r²SCAN+SOC gives Ti substituting for W (next to 4 Mo and 4 W) in NbW2Mo in F-43m (1 in 16) a mean density of states in a window of roughly ±0.4 eV centred on E_F of 0.503 states/eV per atom.
SCAN+rVV10 gives HfTiCr4 in F-43m a mean density of states in a window of roughly ±0.4 eV centred on E_F of 0.670 states/eV per atom.
r2SCAN predicts that Y2Ni8SiGe in Immm has a mean density of states in a window of roughly ±0.4 eV centred on E_F of 0.621 states/eV per atom and an YNi₄Si–YNi₄Ge mixing energy (Cmmm endmembers as reference) of -0.059 meV per atom.
r2SCAN gives a neutral Au vacancy (V_Au) (next to 9 Au, 1 La and 4 Zn) in Zn₅Au₇La in C2, #5 (26-atom cell) a mean density of states in a window of roughly ±0.4 eV centred on E_F of 0.365 states/eV per atom.